{"compound": "tetragonal Ru2IrSi3", "space_group": "P4/mmm, no. 123", "method": "DFT-PBEsol", "E_f [eV/atom]": -0.59}
{"compound": "orthorhombic TiNi5", "space_group": "Cmmm, no. 65", "method": "SevenNet-l3i5 (machine-learned potential)", "volume [Å^3/atom]": 11.4}